We ran ωB97X-D3(BJ) on gaseous Li(allyl)⁺ (doublet, cation of: (allyl)lithium) and found that its shortest Li–C bond length (central atom to ligand) is 2.223 Å and its longest centre–ligand distance r<sub>max</sub>(Li–C) is 2.393 Å.

When the reaction Ir(CH2CHCHCH2)(Cp)* + O* → Ir(Cp)* + CH2CHCHCH2O* on Ir(211) is calculated with RPBE//rev-vdW-DF2 (remark: this method puts whole depositions too far uphill), the reaction energy relative to isolated adsorbed species, without coadsorbate interactions is -1.46 eV.